DFT results

At the an optimally tuned hybrid (PBE-based, with a spin-orbit correction) level, Mg(IO3)2 (P21) shows a theoretical lowest direct band gap minus fundamental band gap from the optimally tuned hybrid of 0.06 eV. According to an optimally tuned hybrid (PBE-based, with a spin-orbit correction), orthorhombic Cs2InLi3O4 (Ibam) has a theoretical lowest direct band gap minus fundamental band gap from the optimally tuned hybrid of 0.00 eV. According to an optimally tuned hybrid (PBE-based, with a spin-orbit correction), bromargyrite (silver bromide) has a theoretical lowest direct band gap minus fundamental band gap from the optimally tuned hybrid of 1.60 eV. According to an optimally tuned hybrid (PBE-based, with a spin-orbit correction), rhombohedral calcium hexafluoroplatinate (R-3) has a theoretical lowest direct band gap minus fundamental band gap from the optimally tuned hybrid of 0.06 eV. According to an optimally tuned hybrid (PBE-based, with a spin-orbit correction), orthorhombic AgLi3Te2 (Cmcm) has a theoretical lowest direct band gap minus fundamental band gap from the optimally tuned hybrid of 0.00 eV. According to an optimally tuned hybrid (PBE-based, with a spin-orbit correction), cubic Ba2GaO6Sb (Fm-3m) has a theoretical lowest direct band gap minus fundamental band gap from the optimally tuned hybrid of 0.00 eV. At the an optimally tuned hybrid (PBE-based, with a spin-orbit correction) level, triclinic I2NbS2 (P-1) shows a theoretical lowest direct band gap minus fundamental band gap from the optimally tuned hybrid of 0.06 eV. At the an optimally tuned hybrid (PBE-based, with a spin-orbit correction) level, cubic Ir2Se4Zn (Fd-3m) shows a theoretical lowest direct band gap minus fundamental band gap from the optimally tuned hybrid of 0.02 eV. According to an optimally tuned hybrid (PBE-based, with a spin-orbit correction), trigonal Bi2O6Sr (P-31m) has a theoretical lowest direct band gap minus fundamental band gap from the optimally tuned hybrid of 0.15 eV. At the an optimally tuned hybrid (PBE-based) level, trigonal CaLi2O2 (P-3m1) shows a theoretical lowest direct band gap minus fundamental band gap from the optimally tuned hybrid of 0.21 eV, a tuned percentage of short-range HF exchange of 31.4 % and a spatial spread of the Wannier orbital on which the hybrid functional is tuned of 1.04 Å². According to an optimally tuned hybrid (PBE-based, with a spin-orbit correction), trigonal B3Cu2I2N3 (P321) has a theoretical lowest direct band gap minus fundamental band gap from the optimally tuned hybrid of 0.01 eV. According to an optimally tuned hybrid (PBE-based, with a spin-orbit correction), hexagonal Ba3O3Sb2 (P63mc) has a theoretical lowest direct band gap minus fundamental band gap from the optimally tuned hybrid of 0.15 eV. At the an optimally tuned hybrid (PBE-based, with a spin-orbit correction) level, sulvanite copper niobium selenide (P-43m) shows a theoretical lowest direct band gap minus fundamental band gap from the optimally tuned hybrid of 0.55 eV. According to an optimally tuned hybrid (PBE-based, with a spin-orbit correction), tetragonal lanthanum oxytelluride (I4/mmm) has a theoretical lowest direct band gap minus fundamental band gap from the optimally tuned hybrid of 0.19 eV. According to an optimally tuned hybrid (PBE-based, with a spin-orbit correction), rhombohedral Ag3Cl6Rh (R3) has a theoretical lowest direct band gap minus fundamental band gap from the optimally tuned hybrid of 0.14 eV. At the an optimally tuned hybrid (PBE-based) level, trigonal Al6C4MgO4Si (P3m1) shows a theoretical lowest direct band gap minus fundamental band gap from the optimally tuned hybrid of 0.00 eV, a tuned percentage of short-range HF exchange of 26.2 % and a spatial spread of the Wannier orbital on which the hybrid functional is tuned of 1.90 Å².